Calculated properties

- Ti2Cu3 (I4/mmm), +1% biaxial strain in the (001) plane, other dimensions held: HSE06 computed E_gap 0.00 eV
- Y3MnAl3Pb2 (P-62m): AM05 (remark: doubtful: it includes the strain energy of another functional's geometry) formation energy -0.38 eV/atom
- Ni2 Pd4 Ta1 V1 (C222, orthorhombic): PET-OMat-S (machine-learned potential) wavenumber of the lowest-lying optical phonon at the Brillouin zone centre (negative if imaginary) 79.67 cm⁻¹
- Ag2 Al6 Mo1 Ni1 (Amm2, orthorhombic), at a pressure of 6 GPa: r2SCAN+SOC electronic DOS in a window of about ±0.2 eV centered on the Fermi energy 0.279 states/eV per atom
- Ge1 Hf1 O4 (Pmmn, orthorhombic), using the HfTiO₄ cell parameters: r2SCAN mean nearest-neighbor separation 1.954 Å, average of the 4 shortest interatomic distances from the Ge site 1.924 Å
- C₅H₆N₄S (P2₁, monoclinic): HSE06+D3 volumetric mass density 1.496 g/cm^3, mean nearest-neighbor separation 1.162 Å, a-axis length 3.981 Å, b 10.60 Å, unit cell dimension c 16.24 Å, β angle of the conventional unit cell 92.73 degrees
- SiGe4 (R-3m), -2% biaxial strain in the (11-20) plane: PBEsol energy difference ΔE with respect to the unstrained lattice 9.973 meV atom⁻¹, average in-plane stress (σxx + σyy)/2 (tensile > 0) -3.486 GPa
- Au1 O5 P1 Zr1 (C2/c, monoclinic): MACE-MPA-0 (machine-learned potential) formation energy -2.30 eV/atom
- ordered Cd₂SnS₀.₅Te₂.₅ (P3m1, trigonal): PBEsol incompressibility 56 GPa
- CoPt5 (Amm2): PET-OMat-S (machine-learned potential) polycrystalline shear modulus in the Voigt-Reuss-Hill approximation 52.64 GPa, polycrystalline Young's modulus (Hill) 146.5 GPa, ν (Hill average) 0.391, longitudinal sound speed in the polycrystalline material 3.940 km s⁻¹, shear sound speed (polycrystalline) 1.665 km s⁻¹, elastic Debye temperature θD 226.9 K
- Hf4CoSe8 (C2/m): HSE06 electronic DOS in a window of about ±0.4 eV centered on the Fermi energy 0.243 states/eV per atom, electron spin polarization in an energy window around EF 1.79 %, maximum local spin moment 1.994 Bohr magnetons
- As3 Cs1 Zn4 (P4/mmm, tetragonal): LDA formation energy -0.28 eV/atom
- TlSe-type In₀.₅Ga₀.₅Te, under uniaxial strain of +2% in the [100] direction: PBEsol computed E_gap 0.00 eV
- Xe (Im3̄m, cubic): HSE06+D3 threshold energy for strong absorption (10 per micrometer) 7.989 eV, spectral reflectance at 589 nm 3.281 %, n at 589 nm 1.442, absorption index k at 589 nm 0.000, n at 193 nm 1.610, absorption index k at 193 nm 0.000; vs expt.: Xe (solid, Fm-3m): refractive index = 1.443 (at 546.1 nm, solid at the triple point)
- Cu1 Ti1 V2 (P4mm, tetragonal): PET-OMat-S (machine-learned potential) wavenumber of the lowest-lying optical phonon at the Brillouin zone centre (negative if imaginary) 145.5 cm⁻¹
- S3 Se3 Sn2 Zr1 (R3, rhombohedral): r2SCAN+D3(BJ) effective mass of electrons 0.54 m_e
- Cd1 Se1 Te2 Zn2 (P3m1, trigonal): TPSSh computed E_gap 0.92 eV
- Hg1 Se2 Sn1 (I4̄2d, tetragonal): B1WC computed Eg^dir 1.598 eV
- Pt1 S3 Sn1 Te1 (P3m1, trigonal): rev-vdW-DF2 mean atomic volume 22.9 A^3/atom
- MAX-phase Mo₂GaC: LDA electronic DOS in a window of about ±0.2 eV centered on the Fermi energy 0.585 states/eV per atom
- Ag2 As2 Ba1 (I4/mmm, tetragonal), under uniaxial strain of +1.6% in the [001] direction: PBEsol spectral reflectance at 589 nm 38.45 %, n at 589 nm 2.656, absorption index k at 589 nm 1.973, n at 193 nm 1.376, absorption index k at 193 nm 1.833
- Pb2SeTe (Imma): MACE-MPA-0 (machine-learned potential) E − E(P4/mmm ordering) -14.92 meV atom⁻¹
- Mn1 Se5 Ta1 (P2₁/m, monoclinic), opposite spins on successive (010) layers: r2SCAN+rVV10 electronic DOS in a window of about ±0.4 eV centered on the Fermi energy 0.265 states/eV per atom, maximum local spin moment 3.729 Bohr magnetons, energy relative to the FM-initialized state 11.38 meV per Mn atom
- Na1 O6 Sc1 Ti2 (R3, rhombohedral): PBEsol formation energy -3.10 eV/atom
- ordered Sc₂Mg₀.₅Zn₀.₅Ga (P4/mmm, tetragonal): SevenNet-0 (machine-learned potential) incompressibility 72 GPa
- Co2 Ir1 Ni1 Si4 (Pmmm, orthorhombic): revTPSS (remark: doubtful: it includes the strain energy of another functional's geometry) formation energy -0.47 eV/atom
- P1 Pb1 Pd5 (P4/mmm, tetragonal): r2SCAN mean atomic volume 16.2 A^3/atom
- Au5 Cr3 (Cmmm, orthorhombic), -1.5% (001) biaxial strain: PBEsol (remark: not the ground state) distance from chromium to the furthest atom in its first coordination sphere 3.145 Å, (001) out-of-plane strain 1.825 %
- Bi1 K2 O6 Ru1 (Fm3̄m, cubic), using the K₂NbRuO₆ cell parameters: HSE06 total magnetic moment per atom 0.30 Bohr magnetons per atom
- Fe4 Ni1 Pt1 (Cmmm, orthorhombic), +0.8% (001) biaxial strain: PBEsol+DMFT largest persistent d-electron local moment in the paramagnet 1.946 Bohr magnetons, largest instantaneous d-shell magnetic moment 2.468 Bohr magnetons, ratio of the quasiparticle effective mass to the band mass 4.233
- Ga1 La4 Zn2 (R3̄m, rhombohedral): PBEsol (remark: without LO-TO splitting) top zone-centre optical mode 140 cm⁻¹
- HfGe2SSe5 (Cm): HSE06+D3 computed E_gap 0.76 eV